DFT results

BO2N, nanosheet, -1% uniaxial strain in its plane, at right angles to a shortest lattice vector | LDA (remark: doubtful) | ionization energy: 7.77 eV
orthorhombic lanthanum dititanate (Cmc21), -2.25% biaxial strain in the (001) plane, other dimensions held | rev-vdW-DF2 | calculated smallest direct gap: 2.988 eV; vs expt.: unstrained La2Ti2O7 (monoclinic perovskite, P21): band gap 3.8 eV
Ti3V2Si3 (P63/mcm), -1% biaxial strain in the (10-10) plane | PBEsol | density of states within about 0.4 eV of the Fermi level: 0.665 states/eV per atom | energy relative to the unstrained cell: 2.948 meV/atom | mean in-plane stress, positive in tension: -3.394 GPa
ThHg2 intermetallic (P63/mmc), -2.4% biaxial strain in the (10-10) plane | r²SCAN | lowest optical phonon at the zone centre (negative if imaginary): 58.84 cm⁻¹